formula, system, functional, remark, result
Ruddlesden-Popper Sr2TiO4 with 1 Zr for Ti in 4 formula units, "stress-free, space group P4/m, the ideal Ruddlesden-Popper cell's axes a ≤ b, single domain at 0 K and fixed strain", LDA, the same calculation in r2SCAN+rVV10 missed its lab check, average total (electronic + ionic) dielectric constant 60.8; static relative permittivity along the a axis 82.1; static dielectric tensor component εbb 82.1; static permittivity parallel to the c axis 18.3
Pca2₁ ZrO2 with 12.5% Nb on cation sites and 6.25% N on anion sites, "fully relaxed, single Zr28Nb4O60N4 SQS", HSE, -, "mean static dielectric constant at fixed strain 27.5; static relative permittivity εr along the long axis a at constant strain 22.2; κ along b (static, fixed strain) 29.3; polar-axis (c) static dielectric constant, strain-clamped 30.9"
a (111) superlattice of perovskite SrTiO3 and SrZrO3, "1 and 3 cation planes in turn, stress-free, space group P21/c, pseudocubic axes a ≤ b ≤ c, single domain at 0 K and fixed strain", LDA, not checked against measurements; omits the quantum motion that keeps real SrTiO3 non-polar, average total (electronic + ionic) dielectric constant 47.8; out-of-plane static relative permittivity 44.3; static relative permittivity along the a axis 50.5; static dielectric tensor component εbb 46.4; static permittivity parallel to the c axis 46.4
"P42/nmc tetragonal ZrO2, In on 12.5% of cation sites, compensating O vacancies on 3.12% of O sites", "fully relaxed, single Zr28In4O62 SQS", HSE, the same calculation in r2SCAN+rVV10 missed its lab check, "mean static dielectric constant at fixed strain 51.3; ε_min^S (static, smallest principal value) 20.7; second-largest principal static permittivity at constant strain 54.0; maximum principal value of the clamped static dielectric tensor (constant strain) 79.1"
Hf0.5Zr0.5O2:Nd (12.5 cat%) in the monoclinic P21/c phase with compensating V_O on 3.12% of sites, "fully relaxed, single Hf14Zr14Nd4O62 SQS", HSE, -, "mean static dielectric constant at fixed strain 18.7; ε_min^S (static, smallest principal value) 16.2; second-largest principal static permittivity at constant strain 19.1; maximum principal value of the clamped static dielectric tensor (constant strain) 20.7"
polar orthorhombic (Pca21) HfO2 with Ce on 37.5% of the cation sites, "fully relaxed, single Hf20Ce12O64 SQS", HSE, the polar phase is strongly distorted; linear only in small fields, "mean static dielectric constant at fixed strain 32.1; static relative permittivity εr along the long axis a at constant strain 23.8; κ along b (static, fixed strain) 30.0; polar-axis (c) static dielectric constant, strain-clamped 42.6"
monoclinic (P21/c) ZrO2 with La on 6.25% and Al on 6.25% of cation sites and compensating vacancies on 3.12% of O sites, "fully relaxed, single Zr28La2Al2O62 SQS", r²SCAN, -, "mean static dielectric constant at fixed strain 20.9; ε_min^S (static, smallest principal value) 18.0; second-largest principal static permittivity at constant strain 21.3; maximum principal value of the clamped static dielectric tensor (constant strain) 23.4"
rutile-type TiO2 with 1 Hf substituted for Ti per 16 formula units, "stress-free, space group Fmm2, the ideal rutile cell's axes a ≤ b, single domain at 0 K and fixed strain", GGA-PBEsol, "the same calculation in r2SCAN+rVV10 missed its lab check; a very soft mode makes the permittivity uncertain along one axis; functionals disagree over twofold along one direction; functionals disagree on whether it's polar; the cell is polar, so this may be a frozen ferroelectric's response; undoped rutile TiO2 comes out much too soft", average total (electronic + ionic) dielectric constant 680; static relative permittivity along the a axis 750; static dielectric tensor component εbb 750; static permittivity parallel to the c axis 530
polar orthorhombic (Pca21) Hf0.5Zr0.5O2 with Si on 3.12% of the cation sites and uncompensated vacancies on 1.56% of the O sites, "stress-free, one quasi-random Zr16Hf15SiO63 cell", HSE, not checked against measurements, "mean static dielectric constant at fixed strain 22.7; ε∞ (mean) 4.62; static relative permittivity εr along the long axis a at constant strain 19.9; κ along b (static, fixed strain) 23.9; polar-axis (c) static dielectric constant, strain-clamped 24.3"
tetragonal (P42/nmc) ZrO2 with Sc on 6.25% of the cation sites and Nb on 6.25% of the cation sites, "stress-free, one quasi-random Zr28Sc2Nb2O64 cell", HSE, the same calculation in r2SCAN+rVV10 missed its lab check, "mean static dielectric constant at fixed strain 56.4; ε_min^S (static, smallest principal value) 18.9; second-largest principal static permittivity at constant strain 72.9; maximum principal value of the clamped static dielectric tensor (constant strain) 77.5"
polar orthorhombic (Pca21) ZrO2 with Ti on 6.25% of the cation sites, "(001) thin film under +1% biaxial strain, one quasirandom Zr30Ti2O64 supercell", r²SCAN+rVV10, not checked against measurements, "mean static dielectric constant at fixed strain 28.4; film k value (static, out-of-plane, fixed strain) 31.0; ε∞ (mean) 5.14; static relative permittivity εr along the long axis a at constant strain 22.9; κ along b (static, fixed strain) 31.2; polar-axis (c) static dielectric constant, strain-clamped 31.0"
"(Al + Cl)-doped rutile TiO2 (8-f.u. cell, 2 Ti replaced with Al, 2 O replaced with Cl)", "lowest-energy configuration found, relaxed at zero stress, space group Cm, ideal rutile axes a ≤ b, single domain, clamped, 0 K", GGA-PBEsol, "the same calculation in r2SCAN+rVV10 missed its lab check; the cell is polar, so this may be a frozen ferroelectric's response; undoped rutile TiO2 comes out much too soft", average total (electronic + ionic) dielectric constant 33.8; static relative permittivity along the a axis 28.2; static dielectric tensor component εbb 28.2; static permittivity parallel to the c axis 44.9